[DFT (r2SCAN)] Si2CO6 [Imma, no. 74]: volumetric mass density = 2.44 g cm⁻³, energy above the lowest-energy combination of other phases = 17 meV/atom, cohesion energy = 6.23 eV/atom
[DFT (r2SCAN)] Sr2Nb5O9 [P4/mmm]: B0 = 198 GPa
[r²SCAN+rVV10] Mg2TeSe [I-42d, no. 122]: net magnetization = 0.0 μ_B/atom
[DFT-PBEsol] Ti4Cr2AlC5 [P63/mmc, no. 194]: volumetric mass density = 5.14 g cm⁻³, energy above the lowest-energy combination of other phases = 11 meV/atom, D(EF) = 0.41 per eV per atom
[DFT (r2SCAN)] Cu3In [P63/mmc, no. 194], treated as non-magnetic: formation energy from the elements = 0.0 eV/atom
[DFT (r2SCAN)] Zn2Ti3O8 [P21/c], (110) surface: surface energy = 0.7 J/m2
[r²SCAN+U+rVV10] Ga2TiO4Se [C2/m]: formation energy from the elements = -2.2 eV/atom
[hybrid DFT (HSE06)] BaBe(CO3)2 [I-42d, no. 122]: net magnetization = 0.0 μ_B/atom